Calculated properties

Crystal & Space group & Theory & Atomic volume [Å^3/atom] \\
\hline
TiNi$_{2}$Al$_{9}$ & P$\bar{1}$, no. 2 & hybrid DFT (HSE06) & 15 \\
HfZrS$_{2}$Te$_{2}$ & P$\bar{3}$m1, no. 164 & rVV10 & 27 \\